First-principles data

Compound	Space group	Functional	Remark	Result
Na₄Zr₃S₈	R3̄m, #166	HSE06	-	calculated least direct gap 2.06 eV; calculated band gap with spin-orbit coupling 2.02 eV
NaLiCd2Cl6	R3	HSE06	-	calculated least direct gap 4.49 eV; calculated band gap with spin-orbit coupling 4.47 eV
NaAgRhF₆	P4₂nm, #102	HSE06	-	calculated least direct gap 0.84 eV
Er₄O₃Br₄	Pmm2, #25	r²SCAN+rVV10	4f levels left out	calculated least direct gap 1.68 eV